{"compound": "InGaZnO4", "space_group": "P2/m", "system": "Sn on Ga's site next to W on In's site, with its cations ordered, on the In site with 6 O neighbours at a mean 2.19 Å, net spin 1 μB at charge +3 and 2 μB at charge +2", "method": "HSE06 hybrid DFT", "remark": "the same atoms are lower as another defect; the pair isn't bound at some charges; from an extrapolated curve; such barriers missed their lab check, and real ones can be far lower", "classical capture barrier from the configuration-coordinate curves (electron capture at charge +3) [eV]": 0.02, "Marcus capture barrier (electron capture at charge +3) [eV]": 0.02, "classical capture barrier from the configuration-coordinate curves (hole capture at charge +2) [eV]": 0.65, "Marcus capture barrier (hole capture at charge +2) [eV]": 0.51}
{"compound": "rutile TiO2", "space_group": "P42/mnm", "system": "Re on Ti's site, net spin 2 μB at charge +1 and 3 μB at charge 0, in a metastable form at charge +1", "method": "HISS", "remark": "the carrier changes its orbital on the way; depends on the cell's size; such barriers missed their lab check, and real ones can be far lower", "classical capture barrier from the configuration-coordinate curves (electron capture at charge +1) [eV]": 0.08, "Marcus capture barrier (electron capture at charge +1) [eV]": 0.07}